Computed values

With LDA, we obtain for HfO5W (Pmn21, no. 31) (under biaxial strain of +0.5% in the (010) plane) a lattice parameter a of 3.831 Å, a cell parameter along the b axis of 3.862 Å, a cell parameter along the c axis of 13.19 Å, a volumetric mass density of 7.527 g/cm3, an average distance from each atom to its closest neighbor of 1.888 Å and a minimum distance from W to its nearest neighbors of 1.780 Å.
With r2SCAN, we obtain for Os3Pb2Sm (P6/mmm, no. 191) (P = 3 GPa) a near-Fermi-level density of states (DOS, window half-width ≈ 0.2 eV) of 1.977 states/eV per atom, a spin polarization near the Fermi level of 39.12 % and a maximum spin magnetic moment on a single atom of 5.312 Bohr magnetons.
With GW (G₀W₀@PBE), we obtain for B1 barium monosulfide (uniaxial [001] strain of +1%) a calculated minimum direct band gap of 3.531 eV. Experiment gives unstrained BaS (NaCl structure, Fm-3m) a smallest direct gap of 3.94 eV (2 K, at X).
With PBEsol, we obtain for half-Heusler CdCuSb (remark: without LO-TO splitting) a highest-frequency Γ mode without LO–TO splitting of 154 cm⁻¹.
Calculations on MoSeTe (P63mc, no. 186) with PBE+D3(BJ) (remark: doubtful) yield an ε_∞ (isotropic average) of 16.55 and a mean long-wavelength refractive index of 4.069.
Calculations on gamma-magnesium dihydride (Pbcn starting configuration) with LDA (remark: doubtful: it includes the strain energy of another functional's geometry) yield an E − E_rutile of -2.49 meV atom⁻¹.
Calculations on ordered In0.25Al0.75P (R3m, no. 160) with GFN1-xTB (tight binding) yield a volume of 22.7 Å³/atom.
Calculations on GaNbC2 (R3m) with PBE (remark: without LO-TO splitting) yield a highest-frequency Γ mode without LO–TO splitting of 745 cm⁻¹.
Calculations on a two-dimensional crystal of NbSbTe4 with PBEsol yield a lattice parameter a of 3.676 Å, a cell parameter along the b axis of 6.175 Å, an average distance from each atom to its closest neighbor of 2.863 Å, a z_max − z_min of the atomic positions of 4.744 Å, a minimum distance from Sb to its nearest neighbors of 2.916 Å and a longest Sb–neighbour distance in the first coordination sphere of 3.281 Å.
With r2SCAN, we obtain for N5V2W3 (P-6m2, no. 187) (uniaxial [0001] strain of +2.4%) a near-Fermi-level density of states (DOS, window half-width ≈ 0.2 eV) of 0.356 states/eV per atom.
Calculations on RhCo (R-3m) with PBE yield a net magnetic moment μ of 1.19 μB per atom.
With PBE, we obtain for a two-dimensional crystal of In2STe2 a workfunction of 5.22 eV.
With RPBE, we obtain for CsCl-type nickel monosilicide an E_form of -0.23 eV/atom. In experiments on NiSi (Pnma), the formation enthalpy is -20.6 kcal/mol (298 K).
Calculations on C2SiTi (P3m1, no. 156) with PBEsol yield a calculated minimum direct band gap of 1.299 eV.
Calculations on AlO6TiY2 (Fm-3m, no. 225) with SevenNet-0 (machine-learned potential) yield a volume of 11.0 Å³/atom.
With r2SCAN, we obtain for Cd2MnO8V2 (Cmce, no. 64) a maximum spin magnetic moment on a single atom of 4.500 Bohr magnetons.
With PBEsol+D3(BJ), we obtain for AlIn5P6 (P3m1, no. 156) a volume of 24.3 Å³/atom.
Calculations on NbW (Cmmm, no. 65) with PBE yield a lowest zone-centre optic mode frequency (negative when imaginary) of 163.1 cm⁻¹.
Calculations on Nb2O5 (Pmmn) (+1.5% biaxial strain in the (010) plane) with r2SCAN yield a conduction-band effective mass of 0.77 m_0. In experiments on unstrained Nb2O5 (phase not stated), the electron mass is 3 m_e (density-of-states).
With PBE0@PBE, we obtain for Cd2IP (R3m, no. 160) (under biaxial strain of +1.5% in the (0001) plane) a calculated band gap of 1.48 eV.
Calculations on ordered Cd0.5Zn0.5Se0.5Te0.5 (R3m, no. 160) (under biaxial strain of -1.2% in the (10-10) plane) with PBE (remark: without LO-TO splitting) yield a highest-frequency Γ mode without LO–TO splitting of 202 cm⁻¹.
With PBE, we obtain for Ge2NiPd5Si (Pm, no. 6) a volume of 14.8 Å³/atom.
With PBEsol, we obtain for O6PbSrZr2 (I-42m, no. 121) (under biaxial strain of -3% in the (001) plane) a conduction-band effective mass of 0.50 m_0.
With GLLB-SC, we obtain for ordered Mg0.5Zn0.5Se (P63mc, no. 186) a conduction-band effective mass of 0.16 m_0.
With HSE06@PBE, we obtain for CdZnS2 (P-6m2) (started as Amm2) a calculated minimum direct band gap of 1.851 eV.
Calculations on tellurium (Pmma, no. 51) with PBE yield a calculated band gap of 0.00 eV. Measurements on Te (trigonal) find a band gap of 0.33 eV (thermal gap).
With GLLB-SC, we obtain for cubic barium zirconium oxide (Pm-3m, no. 221) (+2.4% axial strain along [111] at fixed cross-section) (remark: doubtful) an orientationally averaged effective hole mass (harmonic average) of 1.453 m_0.
Calculations on CHfN2Ta2 (P3m1, no. 156) with r2SCAN yield an E_form of -1.18 eV/atom.
With optB88-vdW, we obtain for ordered Mg0.75Zn0.25O (Pm-3m, no. 221) a transverse elastic wave velocity in the polycrystal of 5.059 km/s and a Debye temperature Θ_D from the average sound velocity of 778.8 K.
With r2SCAN, we obtain for ordered Mg0.5Zn0.5O (R-3m, no. 166) (remark: without LO-TO splitting) a highest-frequency Γ mode without LO–TO splitting of 557 cm⁻¹.
With r2SCAN, we obtain for Hf3Cu (Pm-3m) an E_form of 0.13 eV/atom.
With MACE-MPA-0 (machine-learned potential), we obtain for F6In2MoRb (Fm-3m, no. 225) a lowest zone-centre optic mode frequency (negative when imaginary) of -108.5 cm⁻¹.